compound & case & method & remark & quadrupole coupling C_Q of ¹⁷O [MHz] & field-gradient asymmetry η \\
\hline
amorphous InGaZnO4 (cooled at 270 K/ps) & O atom (bonded to 2 In and 1 Ga at 1.83 to 2.30 Å), defect-free, quenched sample 4 & r2SCAN meta-GGA & such values missed their lab check; a learned potential made the glass & 5.37 & 0.61 \\